pyrite-type SiP2 in Pa-3, neutral P vacancy, 24-atom cell, P-rich; r²SCAN (remark: doubtful: it includes the strain energy of another functional's geometry); formation energy: 2.03 eV
Mg2CuAuF6 in Fm-3m; r²SCAN; volume: 11.7 Å³/atom